Computed values

Q: What does WC give for SmCo2Al3 (P6/mmm) (+0.5% biaxial strain in the (0001) plane)?
A: The magnetic moment is 1.0 μB/atom.

Q: What does HSEsol give for CuMnRh₂F₁₂ (P1̄, no. 2) (remark: not the ground state)?
A: The magnetic moment is 0.2 μB/atom.

Q: What does DFT (PBEsol) give for Mo₆Co₇ (R3̄m, no. 166) ((0001) biaxial strain, ε = +1.6%)?
A: The magnetic moment is 0.1 μB/atom.

Q: What does PBE+U give for Cu4CoO3 (Ima2)?
A: The magnetic moment is 0.4 μB/atom.

Q: What does DFT (PBE) give for Ba₂CoS₂Br₂ (I4/mmm, no. 139) (ferromagnetic) (remark: doubtful)?
A: The magnetic moment is 0.3 μB/atom.

Q: What does DFT (PBEsol) give for CoNi₃W₈ (Pm3̄m, no. 221)?
A: The magnetic moment is 0.2 μB/atom.

Q: What does DFT (PBE) give for Nd2VCrO6 (P4/mmm) (at 4 GPa)?
A: The magnetic moment is 1.1 μB/atom.

Task: estimate the r2SCAN meta-GGA result for a 2D form of SnVS₄.
Answer: magnetic moment 0.2 μB/atom

Q: What does DFT-LDA give for ordered RbCuCl₁.₅Br₁.₅ (Cm, no. 8) (using the Cs₂Cu₂Cl₃Br₃ cell parameters) (remark: doubtful)?
A: The magnetic moment is 0.0 μB/atom.

Task: estimate the DFT (PBEsol) result for NdMn2Si2 (I4/mmm) (+0.75% uniaxial strain along [110]).
Answer: magnetic moment 1.3 μB/atom
In the lab, unstrained NdMn2Si2 (ThCr2Si2 type, I4/mmm) shows a saturation moment per atom of 1.03 μB (powder, 4.2 K, at 20 kOe, Faraday method).

Task: estimate the PBE+U result for MgMnSnO₄ (Imma, no. 74).
Answer: magnetic moment 0.0 μB/atom

Q: What does DFT (PBE) give for BiNiO₃ (bismuth nickelate) (R3c, no. 161) ((112̄0) biaxial strain, ε = +1.5%)?
A: The magnetic moment is 0.2 μB/atom.

Task: estimate the DFT (PBE) result for Ba2CoB6O12 (R-3).
Answer: magnetic moment 0.1 μB/atom

Q: What does DFT (PBEsol) give for TiVO₄ (I4̄m2, no. 119)?
A: The magnetic moment is 0.2 μB/atom.

Task: estimate the vdW-DF-cx result for L12 MnPd₃.
Answer: magnetic moment 1.1 μB/atom

Task: estimate the DFT-LDA result for Fe (iron) (Im3̄m, no. 229).
Answer: magnetic moment 1.9 μB/atom
In the lab, it shows a saturation moment per atom of 2.22 μB (ground state).

Q: What does DFT (PBEsol) give for L12 TiCo₃ (Pm3̄m, no. 221)?
A: The magnetic moment is 0.6 μB/atom.

Q: What does DFT (PBE) give for TiBiFe2O6 (R3) (at 3 GPa)?
A: The magnetic moment is 0.0 μB/atom.

Q: What does PBE+U give for EuTiGe₃O₉ (P6̄c2, no. 188)?
A: The magnetic moment is 0.5 μB/atom.

Task: estimate the DFT-LDA result for CdMnS2 (Cm) (-2.4% uniaxial strain along [010]).
Answer: magnetic moment 0.0 μB/atom

Task: estimate the r2SCAN+rVV10 result for ReLi₂Cl₆ (R3̄, no. 148) (remark: not the ground state).
Answer: magnetic moment 0.3 μB/atom

Q: What does DFT (PBEsol) give for L10-ordered MnGa ((001) biaxial strain, ε = +0.5%)?
A: The magnetic moment is 1.2 μB/atom.

Task: estimate the DFT-LDA result for Cr₂S₃ (chromium(III) sulfide) (R3̄, no. 148).
Answer: magnetic moment 0.0 μB/atom

Q: What does DFT-LDA give for CdMnSe₂ (Cm, no. 8) (uniaxially strained by +0.75% along [001])?
A: The magnetic moment is 0.0 μB/atom.